Calculated properties

| compound | symmetry | system | theory | remark | result |
|---|---|---|---|---|---|
| RbCrVCl6 | - | (11-20) film, about 9 Å thick, with I for the outermost Cl | HSE | - | calculated band gap 0.87 eV |
| BaMnAs2O8 | C2/m | (110) surface, 8.9 Å film | MGGAC | not the ground state | magnetic moment 0.25 μB per atom |
| tetragonal MgMo₂Si₂ | P4/mbm | neutral oxygen interstitial defect (Oᵢ), cell size N_atoms = 30 | r²SCAN-L | - | density of states within about 0.4 eV of the Fermi level 0.306 states/eV per atom |
| tetragonal MgSO₄ | I-4 | (100) surface plane, d_slab = 13.1 Å | MS-PBEl | - | electron affinity 2.63 eV |
| SrAl₂H₂ | - | (11-20) slab, about 14 Å thick, with chlorine in place of the outermost hydrogen | r²SCAN | - | density of states within about 0.2 eV of the Fermi level 0.183 states/eV per atom |
| Ti9Al3CN2 | P-3m1 | - | PET-OMat-S (machine-learned potential) | - | energy of mixing from Ti3AlN and Ti3AlC in the Pm-3m structure -2.396 meV/atom |
| AlB2-type HfB₂ | - | manganese-on-hafnium substitution (Mn(Hf)), 1 out of 8 | HSE | doubtful | spin polarisation near the Fermi level 34.93 % |
| cubic Nb₆MoSn | Pm-3 | neutral niobium-on-molybdenum antisite (Nb(Mo)), cell size N_atoms = 32 | BEEF-vdW | - | density of states within about 0.4 eV of the Fermi level 0.788 states/eV per atom |
| monoclinic Y₄GeBiSe₂ | P2/m | tin-on-bismuth substitution (Sn(Bi)), 1 out of 4 | PET-MAD-S 1.6 (machine-learned potential) | - | substitution energy 0.51 eV |
| rhombohedral La₄AuAg₂Ga | R-3m | (10-10) surface plane, d_slab = 7.6 Å | r²SCAN | - | density of states within about 0.2 eV of the Fermi level 0.941 states/eV per atom |
| rhombohedral Ca₂LaZn₂Ga₂ | R-3m | neutral zinc monovacancy (V(Zn)), cell size N_atoms = 28 | HSE | - | density of states within about 0.4 eV of the Fermi level 0.461 states/eV per atom |
| tetragonal Pt₆AgSn | P4/mmm | neutral nitrogen interstitial defect (Nᵢ), cell size N_atoms = 32 | N12 | - | density of states within about 0.4 eV of the Fermi level 0.727 states/eV per atom |
| CaCu5-type YFe5 | P6/mmm | La substituting for Y, 1 in 6 | GGA-PBEsol | - | density of states within about 0.4 eV of the Fermi level 1.023 states/eV per atom; spin polarisation near the Fermi level -2.66 %; net spin moment of the cell 53.99 μB; largest spin moment on one atom 2.054 μB |
| Sr2RuPt3Ge4 | P-4m2 | Ag substituting for Pt (4-fold site), 1 in 9 | r²SCAN | - | density of states within about 0.4 eV of the Fermi level 0.424 states/eV per atom |
| triclinic Pt₅Cu₃ | P1 | neutral platinum monovacancy (V(Pt)) (site 4 of 5), cell size N_atoms = 24 | HSE12 | - | density of states within about 0.4 eV of the Fermi level 0.475 states/eV per atom |
| rhombohedral Sc₂SbTe | R-3m | molybdenum-on-scandium substitution (Mo(Sc)), 1 out of 14 | r²SCAN | - | substitution energy 4.02 eV |
| monoclinic Co₄Pd₃Pt₂Ni₄ | Cm | - | PET-OMat-S (machine-learned potential) | - | volume 12.8 Å³ per atom |
| layered perovskite Sr₂TiO₄ | - | bromine-on-oxygen substitution (Br(O)) (next to 1 Ti), 1 out of 20 | mBEEF | doubtful | net spin moment of the cell 0.111 μB; largest spin moment on one atom 0.024 μB |
| monoclinic TaGaOCl₄ | C2 | 2D sheet, layer count 3 | HSE | - | ionization energy 7.48 eV |
| Pd8Zn2P | P4/mmm | Hg substituting for Zn, 1 in 8 | GGA-PBEsol | - | density of states within about 0.4 eV of the Fermi level 0.680 states/eV per atom |
| orthorhombic ordered Ba₀.₂₅Sr₀.₇₅S | Cmmm | - | GGA-PBEsol | - | calculated widest gap near the Fermi level 2.173 eV; calculated gap between filled and empty levels 2.173 eV |
| rhombohedral BaNiGe₂ | R-3m | (11-20) surface plane, d_slab = 6.1 Å | HSE | doubtful: it includes the strain energy of another functional's geometry | surface energy 0.70 J/m² |
| monoclinic ordered GaAs₀.₂₅Sb₀.₇₅ | Cm | neutral gallium monovacancy (V(Ga)) (site 1 of 6), 32 atoms per supercell, pure elements as reference | PET-OMAD-S (machine-learned potential) | - | formation energy 2.01 eV |
| FeSi | Pm-3m | Ga substituting for Si, 1 in 16 | HSE | - | substitution energy 0.53 eV |